When a surface Mo atom (bonded to 10 Mo, and to I of the adsorbate; level with the adsorbate-free surface's top heavy atom; one of 6 alike) beside reacted SiH2I2 (split into Si (on Mo), 2 × H (on Mo) and 2 × I (on Mo)) on Mo(110) (clean surface) (surface coverage 0.89 nm⁻²) is calculated with r2SCAN ΔSCF on r2SCAN+rVV10 geometries (remark: its lab check passed, but had no case like this; other products may be lower), the core-level Mo 3d5/2 binding energy (from the Fermi level, calibrated to one measured line) is 227.65 eV, the core-level Mo 3d5/2 binding-energy shift (relative to the substrate's own line) is -0.25 eV, the initial-state part of the Mo 3d5/2 shift (relative to the substrate's own line) is -0.12 eV and the final-state (screening) part of the Mo 3d5/2 shift (relative to the substrate's own line) is -0.13 eV.